Calculated properties

We ran PBEsol on monoclinic K1 Li1 Mn3 Se6 (space group C2, no. 5) (P = 12 GPa) (remark: doubtful) and found that its highest spin magnetic moment among all atomic sites is 2.055 μ_B.